r²SCAN run on TaNi15Si24 (20-21) (P3m1), spin-unpolarized finished: surface energy = 1.61 J/m2